crystal  symmetry  system  functional  remark  electron work function [eV]
Ca2AgIn  -  film with its surfaces parallel to the (100) planes, ≈10-Å-thick layer, film plane {110} in the underlying cubic frame  AM05  -  2.34
VRu3  Pm-3m  (111) surface, 13.0 Å film  r2SCAN  -  4.76
Ir3CuAl4(110)  P4/mmm  6.3 Å thick  HSE06  -  4.96
TiZrTaSe6  -  Sn substituting for Ti in a sheet, 1 in 4  WC  -  5.11
WAlO4(010)  P21/c  6.8 Å thick  PBEsol  -  4.58
TiVO3(010)  P21/m  10.1 Å thick  r2SCAN  doubtful  3.40
Nb2Se  -  point defect W_Nb (13-fold site) in a sheet, 1 out of 16  r2SCAN  doubtful  4.00
GeSiC(010)  Cm  9.9 Å thick  BEEF-vdW  -  4.93
SrYAu2Zn2(11-20)  P-3m1  4.5 Å thick  PBEsol  -  3.68
Ta5Pd(010)  Cmmm  6.7 Å thick  r2SCAN  -  4.66
BaCa2Mg2In2  R-3m  (11-20) surface, 10.2 Å film  HSE06  -  3.25
Mg6PtAg2(10-10)  P-3m1  12.2 Å thick  r2SCAN+SOC  -  3.76
Nb8Fe(010)  Fmmm  4.8 Å thick  r2SCAN  -  3.85
RuIrO4(110)  I41md  6.7 Å thick  optB86b-vdW  -  5.97
CoPdNi2(100)  I-4m2  5.4 Å thick  HISS  doubtful: the run may have ended in a false, metastable or unconverged electronic or spin state  4.17
WAl(001)  P4/nmm  11.6 Å thick  r2SCAN  -  3.58